| Formula | Space group | Case | Functional | Thermoelectric power for 10²⁰ electrons/cm³ at 300 K assuming a relaxation time inversely proportional to the density of states [μV/K] | Seebeck coefficient α at 300 K for 10²⁰ cm⁻³ hole doping with relaxation time τ ∝ 1/DOS [μV/K] |
|---|---|---|---|---|---|
| HfTeSe | P2/m | temperature: 300, bands: hse06, doping: 20 | Boltzmann transport with scattering in proportion to the density of states (r2SCAN's bands fitted to HSE06's, with spin-orbit coupling) | -12 | 38 |
| Ir4Ge3Sb6Te3 | R-3 | temperature: 300, doping: 20 | scattering in proportion to the density of states in r2SCAN with spin-orbit coupling | 14 | -15 |
| La$_{2}$GeS | I4$_{1}$/amd | temperature: 300, bands: hse06, doping: 20 | Boltzmann transport with scattering in proportion to the density of states (r2SCAN's bands fitted to HSE06's, with spin-orbit coupling) | -1 | -18 |
| Ac$_{2}$BiO$_{2}$ | Cmce | temperature: 300, bands: hse06, doping: 20 | Boltzmann transport with scattering in proportion to the density of states (r2SCAN's bands fitted to HSE06's, with spin-orbit coupling) | -200 | 160 |
| Li2LaScCd2Sb4 | P-3m1 | temperature: 300, bands: hse06, doping: 20 | Boltzmann transport with scattering in proportion to the density of states (r2SCAN's bands fitted to HSE06's, with spin-orbit coupling) | -133 | 3 |
| BiCuTeSe | R3m | temperature: 300, bands: hse06, doping: 20 | Boltzmann transport with scattering in proportion to the density of states (r2SCAN's bands fitted to HSE06's, with spin-orbit coupling) | 12 | 21 |